{"compound": "SiIOC(CH3)(CHC(CH3)(O))* → SiOC(CH3)(CHC(CH3)(O))* + I* on the Si-terminated IrSi(011) surface (b < a < c)", "method": "harmonic transition-state theory on rev-vdW-DF2", "remark": "this method missed its lab check on barriers", "lg(k_fwd/s⁻¹) at 200 °C": 4.8, "lg(k_fwd/s⁻¹) at 300 °C": 6.1, "lg(k_fwd/s⁻¹) at 400 °C": 7.1, "300 °C reverse rate constant per site at unit coverages, log10(k/s⁻¹)": 9.5}
{"compound": "the aqueous cleavage of the Si-O bond of Si(OSiH3)(OH)2-OSiH3 (a cluster model of SiO2) by water (helped by H3PO4)", "system": "3 further explicit waters, etchant at 1 mol/L, associative path", "method": "ωB97M-V/SMD//B3LYP-D4", "remark": "this method missed its lab check", "Gibbs free energy barrier at 25 °C (largest rise from the reactants or any preceding minimum) [kJ mol⁻¹]": 87.7, "per-bond log10 TST rate (rate in s⁻¹) for 1 M etchant at T = 25 °C": -2.6, "decimal logarithm of the second-order Eyring rate coefficient per bond in dm³ mol⁻¹ s⁻¹ at 25 °C and infinite dilution": -2.6}
{"compound": "bare Si(100), with buckled dimers (p(2×2))", "system": "N atom (bonded to 2 C and Ta, and to Si of the surface; N-C 1.49 to 1.50 Å, N-Ta 2.18 Å, N-surface Si 2.00 Å) of intact adsorbed Ta(NMe2)5, coverage 0.85 per nm²", "method": "r²SCAN ΔSCF on r²SCAN+rVV10 geometries", "remark": "not checked against measurements; partly dissociated, with a bond stretched by over 18%; at best metastable, as a reacted form is lower", "core-level N 1s binding-energy shift (relative to N bonded to 2 C and Ta in gaseous Ta(NMe2)5, 1.45, 1.45 and 1.98 Å from its heavy neighbours) [eV]": 2.16, "initial-state part of the N 1s shift (relative to N bonded to 2 C and Ta in gaseous Ta(NMe2)5, 1.45, 1.45 and 1.98 Å from its heavy neighbours) [eV]": 3.87, "final-state (screening) part of the N 1s shift (relative to N bonded to 2 C and Ta in gaseous Ta(NMe2)5, 1.45, 1.45 and 1.98 Å from its heavy neighbours) [eV]": -1.71}
{"compound": "hydroxylated m-HfO2(-111) with terminal and bridging OH coverages of 2.3 and 2.3 nm⁻²", "system": "C atom (bonded to H, O and C) of intact adsorbed benzaldehyde, adsorbed at a surface density of 0.76 × 10¹⁴ per cm²", "method": "r²SCAN ΔSCF on r²SCAN+rVV10 geometries", "remark": "its lab check passed, but had no case like this; less sure, as electrons probably drifted into a level that the hole pulls down", "C 1s BE (vs. E_vac of the adsorbate-free surface, one-point calibration to experiment) [eV]": 293.06}
{"compound": "lanthanum-doped HfO2 in the polar Pca2_1 phase, La on 18.8% of cation sites with compensating V_O on 4.69% of O sites", "system": "zero stress, one Hf26La6O61 special quasirandom structure (SQS)", "method": "r²SCAN+rVV10", "remark": "the polar phase is strongly distorted", "mean Z* of La [e]": 4.23, "mean Z* of Hf [e]": 5.13, "mean Z* of O [e]": -2.60}
{"compound": "orthorhombic perovskite ScYO3", "method": "DD-PBE0 on r²SCAN+rVV10 geometries", "theoretical bandgap energy [eV]": 6.69, "observed": "ScYO3 (amorphous): band gap = 6.0 eV (film)"}
{"compound": "hydrogen interstitial in a-InGaZnO4", "system": "charge +1, H bonded to an O whose neighbours are Zn at 2.06 Å, In at 2.16 Å, In at 2.29 Å, next O at 2.0 Å from the H", "method": "r2SCAN meta-GGA", "remark": "a learned potential made the glass; this method's wavenumbers just missed their lab check", "O-H stretching frequency in the harmonic approximation [cm^-1]": 3597, "bond length d(O-H) [Å]": 0.974, "Bader atomic charge of H [e]": 0.59}
{"compound": "nitrogen substituting for oxygen in amorphous gallium zinc oxide with Ga:Zn = 2:1", "system": "at an O site with original bond lengths of 1.82 and 1.84 Å (Ga–O) and 1.95 Å (Zn–O)", "method": "HISS", "remark": "a learned potential made the glass; not checked against measurements, and a related check on crystals missed; one site in one model", "(1+/1-) thermodynamic transition level below the conduction band edge [eV]": 1.77, "(1+/1-) thermodynamic transition level above the valence band edge [eV]": 2.47}
{"compound": "aqueous cleavage of the Ge-Ge bond of Ge(GeH3)(OH)2-GeH3 (a cluster model of germanium) by acid hydrolysis with H3O⁺", "system": "3 extra explicit H2O, [etchant] = 1 M, direct route, no adduct", "method": "ωB97M-V/SMD//B3LYP-D4", "remark": "this method missed its lab check; probably too high, as the hydronium must stay beside the bond; ωB97M-V's barriers for Ge and SiGe are far above those from measured etch rates", "Gibbs free energy barrier at 25 °C (largest rise from the reactants or any preceding minimum) [kJ mol⁻¹]": 174.8, "per-bond log10 TST rate (rate in s⁻¹) for 1 M etchant at T = 25 °C": -17.8, "decimal logarithm of the second-order Eyring rate coefficient per bond in dm³ mol⁻¹ s⁻¹ at 25 °C and infinite dilution": -17.8}
{"compound": "Br_Te defect in a free-standing 2H-MoTe2 monolayer", "method": "HSE06 hybrid DFT", "remark": "may be a broken-symmetry spin state; such sites, shapes and spins missed their lab check", "total spin moment, charge state 0 [μ_B]": 1}
{"compound": "amorphous hydrogenated silicon carbonitride (a-SiCN:H) containing 39 at.% hydrogen (Si36N22C28H54 model)", "system": "reaction Si-H + HF → Si-F + H2 of one molecule with one Si-H bond, H bound to 1 Si is displaced from Si with 1 H and 3 C ligands, at a single representative 1.49 Å bond", "method": "r²SCAN+rVV10", "remark": "barely checked against measurements; the glass is a bond-switching model; probably about 0.2 eV too low, to judge by coupled cluster on molecules", "transition-state energy relative to the gas-phase molecule and pristine glass [eV]": 1.15, "activation barrier ΔE‡ referenced to the molecule's most stable precursor state at the bond [eV]": 1.58}
{"compound": "Pd adatom on freestanding pristine h-BN monolayer, biaxially stretched by 2%", "method": "rev-vdW-DF2 on r²SCAN+rVV10 geometries", "remark": "the same calculation in r2SCAN+rVV10 missed its lab check", "E_ads at the most favorable site, referenced to the isolated atom, positive for binding [eV]": 1.20, "saddle-point energy for passing through, measured from the free-atom limit [eV]": 5.59}
{"compound": "bixbyite In2O3", "space_group": "Ia-3", "system": "F at an interstitial site, charge 0, spin 1/2, about C1 symmetry, nucleus: F with 2 In at 2.12 to 2.17 Å and 1 O at 2.26 Å, part of the defect, 2.26 Å from the atom with the most spin", "method": "r²SCAN on HSE06 geometries", "remark": "in a test radical the isotropic part was over 25% off the all-electron value", "a_iso(¹⁹F) [MHz]": 160, "anisotropic ¹⁹F hyperfine constant b (A∥ = a + 2b) [MHz]": 174}
{"compound": "Mo/Mo2O5/Mo sandwich with bcc (110) leads and ~4 Å of melt-quenched Mo2O5", "system": "lowest-energy of 3 small samples, layers listed bottom to top, close-packed rows parallel", "method": "RPBE", "remark": "the same calculation in r2SCAN missed its lab check; a learned potential made the glass; the film has reacted with the leads", "unrelaxed work of separation at the weakest rigid cut [J m⁻²]": 2.49, "rigid work of separation between the lower Mo and the Mo2O5 [J m⁻²]": 6.71, "unrelaxed work of separation of the Mo2O5/upper Mo interface [J m⁻²]": 5.34}
{"compound": "surface reaction CH3OH_ads → CH3O_ads + H_ads on TiN(100), N/Ti termination", "method": "harmonic transition-state theory on optB88-vdW//rev-vdW-DF2", "remark": "the same calculation in rev-vdW-DF2 missed its lab check on barriers", "lg(k_fwd/s⁻¹) at 200 °C": 9.5, "lg(k_fwd/s⁻¹) at 300 °C": 10.0, "lg(k_fwd/s⁻¹) at 400 °C": 10.3, "300 °C reverse rate constant per site at unit coverages, log10(k/s⁻¹)": 5.2, "log10 γ at 300 °C, γ = reaction probability per gas-surface collision": -0.2}
{"compound": "Fe", "space_group": "Im-3m", "system": "N trapped at a vacancy, ferromagnetic, vacancies in equilibrium, under 1 bar of N2, if no compound forms", "method": "PBEsol on rescaled RPBE geometries", "remark": "not checked against measurements", "log10 of the equilibrium concentration of dissolved N in atoms per host atom at 100 °C": -20.2, "log10 of the equilibrium concentration of dissolved N in atoms per host atom at 400 °C": -12.9, "log10 of the equilibrium concentration of dissolved N in atoms per host atom at 800 °C": -9.4}